ScNbFe4 [P-6m2] was studied in PET-OMat-S (machine-learned potential), where its elastic constant C44 equals 52.54 GPa.
A sheet of W2SSe3 (+1.6% uniaxial strain in its plane, at right angles to a shortest lattice vector) was studied in PBEsol, where its calculated smallest direct gap equals 1.631 eV.